DD-PBE0 on HSE06 geometries gives Al-site B complexed with Al-site Mg in AlN (charge 0, spin 1/2, about Cs symmetry, nucleus: N with 3 Al at 1.89 to 1.90 Å, with the most spin) an isotropic ¹⁴N hyperfine coupling a of 24.5 MHz, an axial ¹⁴N hyperfine coupling b (A∥ = a + 2b) of 37.2 MHz, a quadrupole coupling eQVzz/h of ¹⁴N of 5.79 MHz and a net spin on the atom (in its Voronoi cell) of 0.820 electrons.